Calculated properties

According to r2SCAN+rVV10, AlMe2(OiPr) adsorbed on bare hexagonal La2O3(0001) (molecularly adsorbed at 0.83 per nm²) has a shortest C_ads–La_surf bond distance of 3.16 Å, a shortest O_ads–La_surf bond distance of 2.54 Å, a shortest Al_ads–O_surf bond distance of 1.79 Å, a maximum change in Al–O bond length upon adsorption of 0.092 Å and a maximum change in Al–C bond length upon adsorption of 0.044 Å. According to PBEsol on r2SCAN+rVV10 geometries, a ferroelectric o-phase (Pca21) Hf₀.₅Zr₀.₅O₂ (111) layer between two grounded Ru (0001) contacts (6 cation planes thick, ordered alloy, hcp Ru strained to fit the film, abrupt single-domain model, polarization counted from cubic fluorite, with Zr in place of all the outermost cations at its top interface, polarized toward the top interface) (remark: the same calculation in HSE06 missed its lab check) has a conduction-band offset from the electrode Fermi level (P away from the interface) of 1.56 eV, a conduction-band offset from the electrode Fermi level (P toward the interface) of 1.82 eV, a hole injection barrier at the electrode from which the polarization points away of 2.45 eV and a hole SBH at the interface on the head side of the polarization vector of 2.19 eV. According to r2SCAN meta-GGA, Sn on B's site in ZrB2 (P6/mmm) (rich limits set by the pure elements or spontaneous vacancies, ignoring other compounds) (remark: not checked against measurements; may not be converged with the cell's size) has a dissolution energy of Sn from bulk Sn (Zr-rich) of 5.28 eV and a dissolution energy of Sn from bulk Sn (B-rich) of 6.88 eV. According to r2SCAN+rVV10, monoclinic (P21/c) Hf0.5Zr0.5O2 with Ho on 12.5% of the cation sites and compensating vacancies on 3.12% of the O sites (stress-free, one quasi-random Hf14Zr14Ho4O62 cell) (remark: not checked against measurements) has an isotropic aggregate bulk modulus, (KV + KR)/2 of 185 GPa and a Hill-averaged shear modulus of 89 GPa. According to HSE06 hybrid DFT, V_O + H near the interface of a-La₂O₃ on a-SiO₂ (0.5 Å into the a-La₂O₃ from interface 1) (remark: one site in one model; the passivant doesn't stay bonded at the defect; a nearby site is lower; a lower state of another sort isn't counted; includes a wider rearrangement of the stack; an unsure charge correction; this method missed its lab check) has a +3/+1 CTL referenced to the VBM of amorphous La₂O₃ of 1.66 eV. At the r2SCAN-D4/SMD//B3LYP-D4 level, the aqueous cleavage of the Si-O bond of Si(CH3)(OH)2-OSiH3 (a cluster model of a low-k organosilicate) by HF (no further explicit waters, etchant at 1 mol/L, associative path) (remark: this method missed its lab check) shows a Gibbs free energy of association of the separated reactants into the reactant complex at 25 °C of -0.1 kJ/mol, a first transition-state free energy with respect to infinitely separated reactants (silicon–fluorine bond formation and hydrogen transfer, 25 °C) of 91.7 kJ/mol, a Gibbs free energy of the intermediate (adduct) relative to the separated reactants at 25 °C of 49.0 kJ/mol, a ΔG‡ of the second TS (Si–O scission with H transfer, 25 °C) measured from the separated reactants of 84.0 kJ/mol and a Gibbs energy ΔG of the post-reactive complex relative to the reactants at infinite separation (25 °C) of -14.8 kJ/mol. According to r2SCAN+rVV10, the etch step (*Si)2(*SiF)SnF + HF(g) → (*Si)2SnF2 + *SiHF (HF breaking the Sn-Si dimer bond; Sn in place of the reacting Si atom) on Si(100)-(2×1), with one F on each dimer atom (1.18 nm² cell) (remark: this method missed its lab check on barriers) has a reaction barrier measured from the adsorbed initial state of 1.45 eV. At the r2SCAN molecular dynamics level, the recoil ejection of Cu from the surface of initially bare Cu(111), then modified (added F: 6.1 per nm²) (kick along the outward normal to the Cu atom, which has 9 Cu-Cu and 1 Cu-F bonds to the surface and lies 1.44 Å below the highest atom, 0.66 nm² cell at 0 K, one trajectory after a recoil of 5.739 eV) (remark: may be off, as the trajectory didn't conserve energy well) shows a maximum restoring force on the Cu atom of 2.35 eV/Å, a height of the Cu atom above its initial position when the force peaks of 0.75 Å, an emission angle with respect to the normal at the moment the copper escapes the surface of 7 deg, an E∥ of Cu as it clears the surface of 0.01 eV, a slab kinetic energy as the Cu atom clears the surface of 0.30 eV and a maximum atomic displacement in the slab as the Cu atom clears the surface of 1.51 Å. According to r2SCAN+rVV10, a C atom (bonded to 2 H and 2 C; one of 2 alike) of intact adsorbed trimethyl(pyrrolidino)silane on hydroxylated anatase TiO₂ (001) facet with 4.7 singly coordinated OH groups per nm² (coverage 0.78 × 10¹⁴ cm⁻²) (remark: the real surface's full reconstruction is left out; at best metastable, as a reacted form is lower) has a carbon–hydrogen bond length of 1.09 Å, a shortest C–C bond length of 1.52 Å, a maximum C–C bond length of 1.53 Å and a vertical position with respect to the top non-H surface atom prior to adsorption of 2.2 Å. At the r2SCAN on HSE06 geometries level, Al_Y in cubic O₃Y₂ (Ia-3, #206) (charge +2, spin 1, on the Y site with 6 O at a mean 2.28 Å, about C2 symmetry, nucleus: O with 4 Y at 2.22 to 2.38 Å, 2.74 Å from the atom with the most spin, mean of 2 alike) (remark: in a test radical the isotropic part was over 25% off the all-electron value) shows a ¹⁷O A_iso of -9.74 MHz and a ¹⁷O dipolar hyperfine coupling T (A∥ = a_iso + 2T) of -8.58 MHz. According to r2SCAN meta-GGA, an O atom (bonded to 4 In; 3.41 Å from the defect) at an O vacancy with one H 2.6 Å away (charge -1; as H on metal; the missing O was bonded to 3 In; the metals nearest to the vacant site are In at 1.6 Å, In at 2.2 Å, In at 2.5 Å, In at 2.8 Å and Ga at 3.0 Å) in In-Ga-O in the amorphous phase (In:Ga at. ratio 3:1) (remark: such values missed their lab check; a learned potential made the glass; it may ionize in a larger cell; metals trap two of the electrons, and in HSE06 such forms are almost never as stable as charge +1) has a C_Q(¹⁷O) of -1.51 MHz and an EFG asymmetry parameter η of 0.67. At the RPBE//r2SCAN+rVV10 level, the etch step (*O)3SiF + CHF3(g) → (*O)2SiF2 + *OCHF2 (CHF3 breaking the Si-O back bond) on amorphous SiO2 with 4.1 F per nm² (at the Si that starts bonded to F at 1.56, O at 1.61, O at 1.62 and O at 1.64 Å, whose 1.64 Å bond breaks, 1.45 nm² cell) (remark: r2SCAN+rVV10 missed its lab check on barriers; a lower path may exist; one patch of a glass that a learned potential made; one site of one small amorphous model; the surface is metastable, as it has a lower form) shows a reaction barrier measured from the adsorbed initial state of 3.10 eV, an E(TS) − E(separated reactants) of 3.24 eV, an Ea,rev of 4.15 eV and an overall activation barrier ΔE‡ (largest uphill difference between any state and a subsequent one) of 3.24 eV.